Computed values

| Crystal | Symmetry | Theory | Reflectance at 450 nm [%] | Reflectance at 550 nm [%] | Reflectance at 633 nm [%] | Reflectance at 650 nm [%] |
|---|---|---|---|---|---|---|
| tetragonal Nb6RuPd | I4/mmm, tetragonal | r²SCAN | 59 | 66 | 68 | 69 |
| Zr3C2P | P63/mmc | r²SCAN | 42 | 52 | 50 | 48 |
| cubic LaMgAuZn | F-43m, cubic | r²SCAN | 45 | 63 | 73 | 73 |
| orthorhombic Rh5Ga2As | Pbam, orthorhombic | r²SCAN | 55 | 61 | 59 | 59 |